Simulation summary

When Pnnm PtO₂(010)/Fm-3m CaF₂(110) is calculated with r2SCAN+rVV10 with HSE06 band edges, the valence band offset (PtO₂ relative to CaF₂) is 0.43 eV and the conduction band offset (PtO₂ relative to CaF₂) is -6.95 eV.

When crystalline Mo3WC4 on amorphous ZrO2 with 4.5 O/nm² between them is calculated with r2SCAN with HSE06 band edges (remark: a learned potential made the glass; doubtful), the p-type barrier height is 3.72 eV.

When a 4H-SiC channel with an amorphous Al₀.₈Ca₀.₂O₀.₈₅N₀.₃₇ dielectric is calculated with r2SCAN with hybrid band edges (remark: a learned potential made the glass), the valence band offset (4H-SiC relative to Al₀.₈Ca₀.₂O₀.₈₅N₀.₃₇) is 1.251 eV.

We ran r2SCAN on Hf5Si3 on Si(001), with segregated W and found that its specific interfacial energy is 0.85 J m-2.

We ran r2SCAN+rVV10 with HSE06 band edges on P-3m1 CaCd₂As₂(10-11)/I4/mmm Ba₂ZrO₄(001) and found that its valence band offset (CaCd₂As₂ relative to Ba₂ZrO₄) is 3.51 eV and its conduction band offset (CaCd₂As₂ relative to Ba₂ZrO₄) is -0.20 eV.

We ran r2SCAN+rVV10 on a Ta(110)/Ta₂C(01−11) stack and found that its work of separation W_sep is 4.52 J m-2, its adhesion work (no more than twice the surface energy of the metal) is 4.52 J m-2, its equilibrium contact angle is 55 ° and its interfacial distance is 2.13 Å.

We ran r2SCAN+rVV10 on Pnma Ba₃GeO(010) on a Pmc2₁ AlGaN₂(100) [wurtzite (11-20)] substrate and found that its work of separation W_sep is 1.26 J m-2, its shortest distance across the interface is 1.77 Å and its interfacial dipole shift is -1.41 eV.

When Pnnm CaCl₂(010)/P-1 HfZrO₄(110) [baddeleyite (110)] is calculated with r2SCAN+rVV10 with HSE06 band edges, the valence band offset (CaCl₂ relative to HfZrO₄) is -1.49 eV and the conduction band offset (CaCl₂ relative to HfZrO₄) is 0.18 eV.